Q: What does RPBE//r2SCAN+rVV10 give for the etch step (*O)3Si(CH3) + HF(g) + H2O(g) → (*O)2SiF(CH3) + *OH + H2O(g) (HF breaking the Si-O back bond, with H2O as the proton's relay) on amorphous SiO$_{2}$ slab with 4.1 Si-bound CH$_{3}$ groups per nm² of surface (Si site with initial Si-O bond lengths of 1.61, 1.64 and 1.66 Å and Si-C of 1.84 Å, cleavage of the 1.66 Å bond, 1.45 nm² surface cell) (remark: r2SCAN+rVV10 missed its lab check on barriers; may include the release of crowding strain; one patch of a glass that a learned potential made; one site of one small amorphous model)?
A: The activation barrier (from the adsorbed state) is 1.27 eV, the transition-state energy (relative to the separated reactants) is 0.84 eV and the reverse barrier (from the adsorbed products) is 2.80 eV.

Q: What does r2SCAN+rVV10 give for the reaction Hf(NO3)4 → Hf(NO3)3* + NO3* on a-HfO$_{2}$ with a surface OH coverage of 6.7 per nm² (A = 1.19 nm² per cell) (remark: this method missed its lab check on barriers; a higher saddle may lie on the way; a lower, reacted state exists; one patch of a glass that a learned potential made)?
A: The activation barrier (from the adsorbed state) is 0.25 eV.

Task: estimate the r2SCAN+rVV10 result for the reaction N-H* + HfCp(NMe2)3 → N-Hf(C5H5)(NMe2)2* + HNMe2 (first ligand exchange) on β-Si$_{3}$N$_{4}$(0001) with mixed NH$_{2}$ (6.0 per nm²) and NH (6.0 per nm²) termination (A = 1.50 nm² per surface cell) (remark: this method missed its lab check on barriers).
Answer: activation barrier (from the adsorbed state) 1.17 eV, transition-state energy (relative to the separated reactants) 0.28 eV and reverse barrier (from the adsorbed products) 0.27 eV

Task: estimate the HSE06-D3(BJ)//r2SCAN+rVV10 result for the reaction PH3(g) → PH2* + H* (dissociative adsorption) at the two atoms of one dimer (bare Si and bare Si) on Si$_{0.5}$Ge$_{0.5}$ (001) 2x1, clean, fully strained to Si, in-plane strain −2.0% (A = 2.36 nm² per surface cell) (remark: r2SCAN+rVV10 missed its lab check on barriers; one random arrangement of the alloy).
Answer: activation barrier (from the adsorbed state) 0.97 eV, transition-state energy (relative to the separated reactants) -0.53 eV and reverse barrier 1.80 eV

Task: estimate the HSE06-D3(BJ)//r2SCAN+rVV10 result for the etch step (*Si)2Si(OH)2 + HF(g) → (*Si)SiF(OH)2 + *SiH (HF breaking the Si-Si back bond; once the site has reacted with 1 H2O) on Si(111), with one H on each top Si atom (1.15 nm² cell) (remark: r2SCAN+rVV10 missed its lab check on barriers).
Answer: activation barrier (from the adsorbed state) 1.74 eV, transition-state energy (relative to the separated reactants) 1.23 eV and reverse barrier 2.22 eV

Task: estimate the HSE06-D3(BJ)//r2SCAN+rVV10 result for the reaction NH3(g) → NH2* + H* (dissociative adsorption; NH2 goes to the Ga atom and H to the N atom) at two bonded surface atoms (bare Ga and bare N) on clean (10$\bar{1}$0)-oriented GaN surface (A = 1.32 nm² per surface cell) (remark: r2SCAN+rVV10 missed its lab check on barriers).
Answer: activation barrier (from the adsorbed state) 0.84 eV and transition-state energy (relative to the separated reactants) -0.80 eV

Q: What does r2SCAN+rVV10 give for the reaction Hf(OtBu)4 → C16H35HfO4* + H* (by C-H scission; Hf(OtBu)4 = tetrakis(tert-butoxo)hafnium) on bare Mo(110) (1.54 nm² cell) (remark: this method missed its lab check on barriers)?
A: The activation barrier (from the adsorbed state) is 0.87 eV and the transition-state energy (relative to the separated reactants) is -2.36 eV.

Q: What does rev-vdW-DF2//r2SCAN+rVV10 give for the reaction HfCp(NMe2)3 → C11H22HfN3* + H* (by C-H scission; HfCp(NMe2)3 = (cyclopentadienyl)tris(dimethylamido)hafnium) at a full inhibitor layer of methanethiol (bound by MeSH → CH3S* + ½ H2; 8.1 per nm²), less one molecule per cell, on bare (110) face of tungsten (A = 1.48 nm² per cell) (remark: not checked against measurements; an unconfirmed saddle; its electronic state is in doubt; the reference layer relaxed to a lower form)?
A: The activation barrier (from the adsorbed state) is 2.41 eV.